Computed values

- RhPdB in Fdd2, #43: r²SCAN formation energy per atom -0.35 eV per atom
- BaPt4Ga2 in P4_2/mnm, #136: r²SCAN formation energy per atom -0.73 eV per atom
- Y8PTe3Se3 in R-3m, #166: r2SCAN+rVV10 formation energy per atom -1.69 eV per atom
- FrNaPbF6 in P312, #149: r²SCAN formation energy per atom -2.58 eV per atom